Simulation summary

formula & symmetry & functional & remark & direct absorption onset at α = 1 μm⁻¹ [eV] & calculated absorption onset energy minus bandgap [eV] & direct absorption onset at α = 10 μm⁻¹ [eV] & α_direct at λ = 589 nm [per μm] & ideal solar cell efficiency for a 0.5 μm thick absorber with direct absorption only [%] \\
\hline
SnS2 & I-42d & r2SCAN+rVV10 shifted to the HSE06 gap & - & 2.87 & 0.08 & 3.41 & 0.00 & 6.2 \\
C12H11N5O & P21 & r2SCAN+rVV10 shifted to the HSE06 gap & - & 3.40 & 0.02 & 3.40 & 0.00 & 1.7 \\
Cs5I4Cl & Immm & r2SCAN shifted to the HSE06 gap+SOC & - & 4.74 & 0.07 & 5.31 & 0.00 & 0.0 \\
Na5VCl8 & Cmmm & r2SCAN+U+rVV10 shifted to the HSE06 gap & - & 4.03 & 0.99 & 4.11 & 0.00 & 0.1 \\
SrZnNi2F8 & Cmmm & r2SCAN+U shifted to the HSE06 gap & - & 6.36 & 0.12 & 6.62 & 0.00 & 0.0 \\
AlSO2Cl3 & P-1 & r2SCAN+rVV10 shifted to the HSE06 gap & - & 5.46 & 0.07 & 5.54 & 0.00 & 0.0 \\
KCeSiSe4 & P21 & r2SCAN+rVV10 shifted to the HSE06 gap & - & 3.09 & 0.14 & 4.97 & 0.00 & 1.5 \\
Mn2Ru(CN)6 (manganese(II) hexacyanoruthenate(II)) & P-31m & r2SCAN shifted to the HSE06 gap & - & 4.86 & 0.32 & 4.94 & 0.00 & 0.0 \\
CaIn2F6 & C2/c & r2SCAN shifted to the HSE06 gap & - & 4.12 & 0.09 & 4.15 & 0.00 & 0.0 \\
CaVSeO6 & P-31c & r2SCAN shifted to the HSE06 gap & - & 2.83 & 0.01 & 3.08 & 0.00 & 6.5 \\
Na5H7S4O18 & P-1 & r2SCAN shifted to the HSE06 gap & - & 8.62 & 1.23 & 9.51 & 0.00 & 0.0 \\
Cs4CaNi3F12 & R-3m & r2SCAN+U shifted to the HSE06 gap & - & 6.58 & 0.24 & 7.94 & 0.00 & 0.0 \\
Pr2W2O9 & P21/c & r2SCAN shifted to the HSE06 gap & 4f levels left out & 4.79 & 0.00 & 4.83 & 0.00 & 0.0 \\
ZnNi(CN)4 (zinc nickel cyanide) & P42/mcm & r2SCAN shifted to the HSE06 gap & - & 5.37 & 0.09 & 5.43 & 0.00 & 0.0 \\
Zr(AsO4)F & C2/m & r2SCAN shifted to the HSE06 gap & - & 6.61 & 0.11 & 6.86 & 0.00 & 0.0 \\
CsPbScI6 & P312 & r2SCAN+rVV10 shifted to the HSE06 gap & - & 3.47 & 0.05 & 3.47 & 0.00 & 1.4 \\